Computed values

crystal; system; method; EA [eV]
CdCl₂ (cadmium chloride); ultrathin sheet; DFT (PBE); 4.15